{"compound": "conversion of adsorbed Cu(acac)2 into adsorbed Cu(acac) plus adsorbed acac on Al-terminated θ-CuAl2(001) covered beforehand with 3.8 CH3 per nm²", "system": "1.83 nm² cell, acac: acetylacetonate", "method": "r2SCAN+rVV10//rev-vdW-DF2", "remark": "the same calculation in rev-vdW-DF2 missed its lab check on clean surfaces' barriers; the surface itself rearranges; an adsorbed state may be short-lived; it may split as it lands; the search may have missed a lower arrangement of the layer", "reaction barrier measured from the adsorbed reactant [eV]": 0.48}
{"compound": "reaction of 1,3-cyclohexadiene (chd*) to cyclo[CH2CHCHCHCHCH]* + H* on F-covered Ru(0001) with 11.8 F per nm²", "system": "1.02 nm² cell, chd: 1,3-cyclohexadiene", "method": "RPBE//rev-vdW-DF2", "remark": "includes a transfer of charge that depends on the cell, and is probably overstated; the barrier may be too low, as DFT didn't follow the whole path", "reaction barrier measured from the adsorbed reactant [eV]": 1.32}